Within optB88-vdW+U+SOC, Pr2AlNiO6 in R-3 (remark: doubtful: it includes the strain energy of another functional's geometry) is found to have an alloy formation enthalpy from the R3̄c parent compounds PrNiO₃ and PrAlO₃ of 95.53 meV atom⁻¹.